Calculated properties

| formula | space group | theory | result | observed |
|---|---|---|---|---|
| Li3BiBr6 | R3 | DFT (r2SCAN) | ρ 4.41 g/cm3; decomposition energy ΔE$_{d}$ (compound minus competing phases) 19 meV/atom | - |
| NiHfS$_{2}$ | P2$_{1}$/m | DFT (r2SCAN) | ρ 7.41 g/cm3; cohesive energy 5.52 eV per atom | - |
| NaBeF3 | R3 | r²SCAN+rVV10 | ρ 2.44 g/cm3; decomposition energy ΔE$_{d}$ (compound minus competing phases) 65 meV/atom; cohesive energy 4.83 eV per atom | - |
| BaTiO$_{3}$ | P6$_{3}$mc | DFT (r2SCAN) | ρ 5.67 g/cm3; cohesive energy 6.43 eV per atom | BaTiO3 (phase II): density = 6.02 g/cm³ (calculated density, as from X-ray cell) |